Computed values

Compound & Symmetry & System & Method & Remark & Result \\
\hline
BiMoO4 & Cmcm & - & r2SCAN+U & - & formation energy -1.8 eV/atom \\
Ba$_{2}$SrTeO$_{6}$ & R$\bar{3}$ & V$_\text{O}$ defect & DD-RSH-CAM & further charges may be stable & transition level above valence band (+2/0) 3.78 eV; transition level below conduction band (+2/0) 3.22 eV \\
C$_{6}$H$_{3}$Cl$_{2}$OTl & P2$_{1}$/c & - & r2SCAN+rVV10 with HSE06 band edges & - & n type limit below conduction band 2.64 eV \\
C$_{9}$H$_{8}$O$_{4}$S & P$\bar{1}$ & N$_\text{O}$ defect, site 2i at 0.21 0.93 0.62, in equilibrium with the phases into which the crystal would decompose & r2SCAN+rVV10 with HSE06 band edges & further charges may be stable & formation energy with Fermi level in mid gap 2.14 eV \\
Mn$_{3}$B$_{4}$ & Immm & dilute-limit Si incorporation & r2SCAN & it replaces Mn; with a chemical potential of -0.86 eV for the replaced atom & heat of solution from its element 1.75 eV \\
HfO$_{2}$ (hafnium oxide) & Pca2$_{1}$ & nearest-neighbor Si$_\text{Hf}$–V$_\text{O}$ pair & r2SCAN & - & binding energy (positive if they attract) (Si_Hf(0) + v_O(+2) → Si_Hf–v_O(+2)) 1.35 eV; binding energy (positive if they attract) (Si_Hf(0) + v_O(+1) → Si_Hf–v_O(+1)) 1.09 eV; binding energy (positive if they attract) (Si_Hf(0) + v_O(0) → Si_Hf–v_O(0)) 0.63 eV; binding energy (positive if they attract) (Si_Hf(-1) + v_O(0) → Si_Hf–v_O(-1)) 0.88 eV; binding energy (positive if they attract) (Si_Hf(-2) + v_O(0) → Si_Hf–v_O(-2)) 1.04 eV; binding energy (positive if they attract) (Si_Hf(-2) + v_O(-1) → Si_Hf–v_O(-3)) 1.14 eV \\
InGa3N4 & P-43m & Ce on In's site & r2SCAN with HSE06 band edges & further charges may be stable & unpaired electrons (charge +1) 0.00; unpaired electrons (charge 0) 1 \\
(100)-oriented BaPt$_{2}$ surface & Fd$\bar{3}$m & terminated by Ba over 2 Pt & r2SCAN & - & work function 1.9 eV \\
(02$\bar{2}$1)-oriented MnIn$_{4}$SnS$_{8}$ surface & R3m & terminated by Sn (out of In$_{2}$Sn) over In, 2 S (out of 3 S) and Mn & r2SCAN & - & work function 4.8 eV \\
Hf$_{3}$ZrO$_{8}$ & P1 & V$_\text{Hf}^{0}$ defect, site 1a at 0.53 0.5 0.94, Hf-rich & r2SCAN & - & formation energy 16.0 eV \\
ferroelectric orthorhombic zirconia & - & C$_\text{O}$ defect, site 4a at 0.13 0.43 0.36 & r2SCAN with HSE06 band edges & further charges may be stable & unpaired electrons (charge +4) 0.00; unpaired electrons (charge +3) 1; unpaired electrons (charge +2) 0.00; unpaired electrons (charge +1) 1; unpaired electrons (charge -1) 1; unpaired electrons (charge -2) 0.00 \\
(001)-oriented orthorhombic neodymium orthoferrite surface & - & terminated by 2 O over O & r2SCAN+U & 4f levels left out & tensile surface stress averaged over directions 1.8 N/m \\
Na2Mn3Cl8 & R-3m & (11-23) surface, ending in 0.5 Cl (out of 2 Cl) over half a plane of Mn, 1.5 Cl (out of 2 Cl) and Cl, from the bulk band edges & r2SCAN+U & - & electron affinity 2.9 eV \\
1T-chromium ditelluride & - & - & r2SCAN+rVV10 & - & sizes of spin moments (with spin-orbit coupling, Cr) 2.96 μB; sizes of spin moments (with spin-orbit coupling, Te) 0.19 μB; net spin moment (with spin-orbit coupling) 2.57 μB per formula unit \\
Nb2Al0.75In0.25C & P63/mmc & random alloy & r2SCAN & - & formation energy -0.6 eV/atom \\
(001)-oriented C$_{13}$H$_{10}$CdFNO$_{5}$ surface & P$\bar{1}$ & terminated by H over CHF, 2 C and 2 C, from the bulk band edges & r2SCAN+rVV10 & - & electron affinity 2.7 eV \\
CeAu₄Si₂ & Cmmm, No. 65 & (110) surface, top layer Au, then Si & r2SCAN & - & work function 4.9 eV \\
anatase (titanium dioxide) & - & V$_\text{Ti}$ defect, in the growth that favours it most & r2SCAN with HSE06 band edges & further charges may be stable & formation energy with Fermi level at valence band top (charge +4) 2.44 eV; formation energy with Fermi level at valence band top (charge +3) 2.85 eV; formation energy with Fermi level at valence band top (charge +2) 3.89 eV; formation energy with Fermi level at valence band top (charge +1) 5.07 eV; formation energy with Fermi level at valence band top (charge 0) 5.91 eV; formation energy with Fermi level at valence band top (charge -1) 7.82 eV \\
(10$\bar{1}$1)-oriented hcp cadmium surface & P6$_{3}$/mmc & terminated by Cd over Cd & r2SCAN & - & tensile surface stress averaged over directions 1.6 N/m \\
(110)-oriented CdSnAsP surface & I2$_{1}$2$_{1}$2$_{1}$ & terminated by CdSnAs$_{2}$ over CdSnP$_{2}$, from the bulk band edges & r2SCAN+rVV10 & - & ionization energy 5.2 eV \\
(10$\bar{1}$0)-oriented Zn$_{4}$CoO$_{5}$ surface & P3m1 & terminated by Zn$_{3}$Co$_{2}$O$_{5}$ over Zn$_{5}$O$_{5}$, from the bulk band edges & r2SCAN+U & - & ionization energy 5.7 eV \\
K$_{2}$HfH$_{6}$ & P$\bar{6}$2m & Ba$_\text{K}$ defect, in equilibrium with the phases into which the crystal would decompose & r2SCAN with HSE06 band edges & further charges may be stable & formation energy with Fermi level at valence band top (charge +1) -2.90 eV; formation energy with Fermi level at valence band top (charge 0) 1.17 eV \\
zincblende zinc selenide & - & nearest-neighbor Al$_\text{Zn}$–H$_\text{i}$ pair & r2SCAN & - & binding energy (positive if they attract) (Al_Zn(+1) + H_i(+1) → Al_Zn–H_i(+2)) -0.48 eV; binding energy (positive if they attract) (Al_Zn(+1) + H_i(-1) → Al_Zn–H_i(0)) 0.99 eV \\
Ca$_{2}$CoTeO$_{6}$ & P2$_{1}$/c & - & r2SCAN+U & - & nearest neighbours (Te–O) 1.93 Å; nearest neighbours (Co–O) 2.09 Å; nearest neighbours (Ca–O) 2.33 Å \\